Compound  Case  Method  Remark  Shortest bond from adsorbate O to surface Ru [Å]
RuO₄/H(1 ML, fcc)/Ru(0001)  undissociated, 0.99 molecules/nm²  rev-vdW-DF2  at best metastable, as a reacted form is lower in r2SCAN+rVV10  2.23